formula; space group; case; method; remark; result
trigonal TiCoNiSi6; P3m1; +2% uniaxial strain along [1-100]; AM05; doubtful: the average over energy may be far from the value at the Fermi level itself, and can even change the other way; mean density of states in a window of roughly ±0.2 eV centred on E_F 0.256 states/eV per atom
Ni2AgIn; P-6m2; -; MACE-MPA-0 (machine-learned potential); -; ΔH_f 0.08 eV/atom
rhombohedral Sc2RuFeO6; R3; -; CHGNet 0.3.0 (machine-learned potential); -; "C44 35.93 GPa; Poisson's ratio (Hill) 0.375; v_L (polycrystal) 5.838 km/s; transverse acoustic velocity v_T in polycrystalline form 2.609 km/s; θ_D from the mean sound velocity 389.5 K"
monoclinic Ta3WC4; C2/m; C2/m order with 46% unlike pairs; LDA; -; "theoretical density 15.06 g cm⁻³; avg. NN distance r_NN 2.173 Å; lattice parameter along the a axis 10.79 Å; lattice parameter b 6.245 Å; unit-cell parameter c 5.382 Å; lattice angle β of the conventional cell 109.6 deg"
rhombohedral ZnAu2PbSn2; R3m; -; MACE-MPA-0 (machine-learned potential); -; cell volume per atom 25.2 Å³/atom
WTa6; Fmmm; -; r2SCAN+rVV10; -; cell volume per atom 17.7 Å³/atom
LaYCu2Sb4; P4mm; +1.2% uniaxial strain along [100]; LDA; -; "mean density of states in a window of roughly ±0.2 eV centred on E_F 0.314 states/eV per atom; strain energy 1.016 meV atom⁻¹; uniaxial stress (tension positive) 1.011 GPa"
orthorhombic ordered Ga0.75Al0.25N; Amm2; -1% uniaxial strain along [010]; PBEsol; -; ε_s 9.8